Simulation summary

r2SCAN+rVV10 predicts that the Au(100) (Fm-3m)/Ga$_2$O$_3$(100) (C2/m) interface has a shortest interatomic distance across the interface of 2.69 Å and an interface dipole potential of 0.73 eV. r2SCAN+rVV10 gives the YPd$_3$(100) (Pm-3m)/SrGa$_4$(112) (I4/mmm) interface a work of separation W$_{sep}$ of 2.92 J/m2, a shortest interatomic distance across the interface of 2.46 Å and a ΔΦ (YPd$_3$ relative to SrGa$_4$) of 1.06 eV. r2SCAN+rVV10 predicts that the MoTe$_2$(0001) (P6$_3$/mmc)/In$_6$WO$_{12}$(0001) (R-3) interface has a work of separation W$_{sep}$ of 0.45 J/m2, a shortest interatomic distance across the interface of 3.12 Å and an interface dipole potential of -0.52 eV. r2SCAN+rVV10 with HSE06 band edges gives AuSn(10-11) (P6$_3$/mmc)/SrHBr(001) (P4/nmm) (remark: this method failed a lab check: a barrier's change between two metals on one substrate) an n-SBH of 2.35 eV and a p-SBH of 2.42 eV.